DFT results

Task: estimate the transition-state theory with Eckart tunneling on r²SCAN-D4//ωB97X-D3(BJ) result for the gas-phase ligand exchange Sn(N(CH<sub>3</sub>)<sub>2</sub>)4 + Al(CH<sub>3</sub>)<sub>3</sub> → Sn(N(CH<sub>3</sub>)<sub>2</sub>)3(CH<sub>3</sub>) + Al(N(CH<sub>3</sub>)<sub>2</sub>)(CH<sub>3</sub>)<sub>2</sub> (remark: not checked against measurements; overstated, as the saddle lies below the reactants).
Answer: log10(k<sub>∞</sub>/cm³ molecule⁻¹ s⁻¹) at 100 °C -9.7, log10(k<sub>∞</sub>/cm³ molecule⁻¹ s⁻¹) at 200 °C -10.6, log10(k<sub>∞</sub>/cm³ molecule⁻¹ s⁻¹) at 300 °C -11.4 and log10(k<sub>∞</sub>/cm³ molecule⁻¹ s⁻¹) at 400 °C -12.0